{"formula": "GaN (gallium nitride)", "case": "substitutional Sb on the N site, charge +1, spin 1/2, about C1 symmetry, nucleus: Ga with 3 N at 1.91 to 1.94 Å and 1 Sb at 2.42 Å, 2.42 Å from the atom with the most spin", "xc": "r²SCAN on HSE06 geometries", "⁶⁹Ga nuclear quadrupole coupling eQV_zz/h [MHz]": 22.0, "spin-up minus spin-down electron count in the atom's Voronoi cell [electrons]": 0.027}